Simulation summary

low quartz (SiO$_2$), Al–H defect pair (Al$_{\mathrm{Si}}$–H$_{\mathrm{i}}$), charge -1, spin 1/2, about C1 symmetry, nucleus: O with 1 Si at 1.57 Å and 1 Al at 1.73 Å, 2.24 Å from the atom with the most spin
functional: r2SCAN on HSE06 geometries
remark: this charge is never the stable one; in a test radical the isotropic part was over 25% off the all-electron value
¹⁷O A$_{iso}$: -50.8 MHz
oxygen-17 anisotropic hyperfine constant b, defined by A∥ = a + 2b: -6.48 MHz

m-HfO$_2$, Mo incorporated on the Hf sublattice (MoHf), charge +1, spin 1/2, about C1 symmetry, nucleus: O with 1 Mo at 1.89 Å and 2 Hf at 2.16 to 2.20 Å, 1.89 Å from the atom with the most spin
functional: PBEsol on HSE06 geometries
¹⁷O A$_{iso}$: 3.46 MHz
oxygen-17 anisotropic hyperfine constant b, defined by A∥ = a + 2b: -6.91 MHz
¹⁷O quadrupole coupling constant: 2.82 MHz
local spin population from Voronoi analysis: 0.034 electrons

α-Al$_2$O$_3$, Zr incorporated on the Al sublattice (ZrAl), charge -1, spin 1, about C3 symmetry, nucleus: O with 3 Al at 1.78 to 1.91 Å and 1 Zr at 2.12 Å, 2.12 Å from the atom with the most spin, mean of 3 alike
functional: PBEsol on HSE06 geometries
¹⁷O A$_{iso}$: 1.69 MHz
oxygen-17 anisotropic hyperfine constant b, defined by A∥ = a + 2b: 2.07 MHz
¹⁷O quadrupole coupling constant: 2.23 MHz
local spin population from Voronoi analysis: 0.102 electrons